Crystal; Space group; Method; DOS within ~0.4 eV of EF [states/eV per atom]
tetragonal Al₄V₅; I4/mmm, tetragonal; r²SCAN; 0.600